r2SCAN run on β-carborundum, P-vacancy pair (P(Si)–V(Si)), 3C polytype, charge 0, Cs symmetry (remark: the ground state's spin is unsure) finished: d_min(P–C) at the defect = 1.749 angstrom, total spin magnetic moment = 3 Bohr magnetons